Calculated properties

When Na2CuO2 (Cmc21, orthorhombic) (double counting: fixed, bands: r2scan, kelvin: 600, wavelength: 633) is calculated with r2SCAN+DMFT at 600 K with no U on the anions and a fixed double counting (remark: as a metal, which may be false), the reflectance at a wavelength of 633 nm from dynamical mean-field theory is 13 %. When CrSnAsO6 (P-31c, trigonal) (double counting: following, bands: r2scan, kelvin: 600, wavelength: 633) is calculated with r2SCAN+DMFT at 600 K with no U on the anions, the reflectance at a wavelength of 633 nm from dynamical mean-field theory is 18 %, the DMFT absorption coefficient at 633 nm is 1.7 per μm, the photon energy at α = 5 × 10⁴ cm⁻¹ for an insulator in DMFT is 2.3 eV and the α_sol (200 nm insulator film, DMFT) is 33 %. When HfVO4 (P2/c, monoclinic) (double counting: following, bands: r2scan, kelvin: 600, wavelength: 633) is calculated with r2SCAN+DMFT at 600 K with no U on the anions, the reflectance at a wavelength of 633 nm from dynamical mean-field theory is 18 %, the DMFT absorption coefficient at 633 nm is 1.7 per μm, the photon energy at α = 5 × 10⁴ cm⁻¹ for an insulator in DMFT is 3.3 eV and the DMFT-calculated solar absorptivity at a film thickness of 200 nm is 27.6 %. We ran r2SCAN+DMFT at 600 K with no U on the anions on ZrVO4 (C2/m) (double counting: following, bands: r2scan, kelvin: 600, wavelength: 633) and found that its reflectance at a wavelength of 633 nm from dynamical mean-field theory is 14 %, its DMFT absorption coefficient at 633 nm is 1.1 per μm, its photon energy at α = 5 × 10⁴ cm⁻¹ for an insulator in DMFT is 3.7 eV and its DMFT-calculated solar absorptivity at a film thickness of 200 nm is 30.5 %. We ran r2SCAN+DMFT at 600 K with a U on the anions on PrVO3 (P21/c, monoclinic) (double counting: following, bands: r2scan, kelvin: 600, wavelength: 633) and found that its reflectance at a wavelength of 633 nm from dynamical mean-field theory is 11 %, its DMFT absorption coefficient at 633 nm is 2.3 per μm, its photon energy at α = 5 × 10⁴ cm⁻¹ for an insulator in DMFT is 4.2 eV and its α_sol (200 nm insulator film, DMFT) is 34 %.